First-principles data

* La2Zn2In [Cmmm]: DFT-r2SCAN Zn NQCC (absolute value) 13.4 MHz, highest Zn NQR frequency 3.74 MHz, principal EFG component Vzz at the In site 10.3 ×10²¹ V/m², EFG asymmetry parameter η at the In site 0.26, In NQCC (absolute value) 193 MHz, highest In NQR frequency 32.0 MHz
* Ba2EuB6O12 [R-3, rhombohedral]: DFT-r2SCAN Eu NQCC (absolute value) 389 MHz, highest Eu NQR frequency 117 MHz, principal EFG component Vzz at the B site 2.54 ×10²¹ V/m², EFG asymmetry parameter η at the B site 0.64, B NQCC (absolute value) 2.49 MHz, highest B NQR frequency 1.33 MHz
* Ni6BAs2 [P-62m, hexagonal]: DFT-r2SCAN As NQCC (absolute value) 45.3 MHz, highest As NQR frequency 22.7 MHz
* C6H6NO6PZn [P21/m]: r²SCAN+rVV10 Zn NQCC (absolute value) 5.80 MHz, highest Zn NQR frequency 1.54 MHz, principal EFG component Vzz at the P site 1.66 ×10²¹ V/m², EFG asymmetry parameter η at the P site 0.59